Computed values

Ru4CSi3 (R3) / RPBE / formation energy: -0.18 eV/atom
TaPtS2Se2 (P-3m1), -0.5% biaxial strain in the (0001) plane / DFT (PBE) / computed band gap: 0.00 eV